We ran r2SCAN on PbSnS2 (Pmmn) (remark: doubtful: it includes the strain energy of another functional's geometry) and found that its formation energy is -0.53 eV per atom.
When a sheet of Hf3PtSe8 (C2/m) (2 layers) is calculated with HSE06+D3, the conduction band minimum below the vacuum level is 4.67 eV.
When a slab cut parallel to the (0001) plane of iron cobalt germanide (Fe2Co2Ge) (about 12 Å thick (on the ordered crystal's own axes), with Ni for the outermost Fe) is calculated with LDA, the vacuum work function is 4.71 eV.
When scandium on the titanium site in Zr2TiGa2 intermetallic (C2/m) (1 in 7) is calculated with HSE06, the substitutional energy is -0.01 eV.
When the (001) surface of Nb4SnSe8 (F-43m) (15.8 Å film) is calculated with r2SCAN, the vacuum work function is 4.59 eV.
We ran MS1 on hafnium titanium niobium carbide (Hf2Ti3Nb3C4) (P3m1) and found that its DOS within ~0.4 eV of E_F is 0.650 states/eV per atom.
We ran PET-OMat-S (machine-learned potential) on CrRh8 intermetallic (I4/mmm) and found that its atomic volume is 13.8 Å^3/atom.
When the (10-10) surface of LaVN2 (P3121) (16.0 Å film) is calculated with HSE12s, the magnetic moment per atom is 0.29 Bohr magnetons per atom.
When Zr2InN (P21/m) is calculated with HSE06, the DOS within ~0.4 eV of E_F is 0.424 states/eV per atom.
When the (100) facet of cadmium mercury zinc sulfide (CdHg2ZnS4) (I-42m) (14.3 Å film) is calculated with HSE06, the theoretical band gap is 1.55 eV.
We ran HSE06 on the (110) surface of Ta2NbRu (Fm-3m) (9.0 Å film) and found that its DOS within ~0.2 eV of E_F is 0.641 states/eV per atom.
When Ba2Ca2Ag4Te3SF4 (I4mm) is calculated with PBEsol, the formation energy is -1.93 eV per atom.
We ran r2SCAN on a neutral platinum-on-copper antisite defect in MoPt9Cu2 intermetallic (P4/mmm) (48-atom cell) and found that its average outward relaxation of the first-neighbor shell around the defect is 0.028 Å and its maximum change in position of a host atom is 0.038 Å.
When a sheet of TaSSe (R3m) (2 layers) is calculated with r2SCAN+rVV10 (remark: doubtful), the vacuum work function is 5.90 eV.
When Hf2S (dihafnium sulfide) (P63/mmc) is calculated with HSE06, the DOS within ~0.4 eV of E_F is 0.338 states/eV per atom.
We ran HSE12 on the (11-20) facet of RhPtCu2 intermetallic (R3m) (5.3 Å film) and found that its DOS within ~0.2 eV of E_F is 0.380 states/eV per atom.